At the r²SCAN level, Sr3AsSb (#59) shows a mean atomic volume of 36 Å3/atom. At the HSE level, Zr2PdSb3 (zirconium palladium antimonide) (#115) (+3% biaxial strain in the (001) plane) shows a mean atomic volume of 23 Å3/atom.